an O vacancy in amorphous InGaZnO4 (cooled at 270 K/ps), 168-atom sample no. 1 by HISS + transition-state theory with r2SCAN prefactors (remark: a learned potential made the glass; not checked against measurements; corrected for the glass's own relaxation) → log10 of the defect's diffusivity in cm²/s (at 100 °C, Fermi level at the conduction band minimum, with trapping at charge 0) -26.6, log10 of the defect's diffusivity in cm²/s (at 200 °C, Fermi level at the conduction band minimum, with trapping at charge 0) -21.1, log10 of the defect's diffusivity in cm²/s (at 300 °C, Fermi level at the conduction band minimum, with trapping at charge 0) -17.4, log10 of the defect's diffusivity in cm²/s (at 400 °C, Fermi level at the conduction band minimum, with trapping at charge 0) -14.8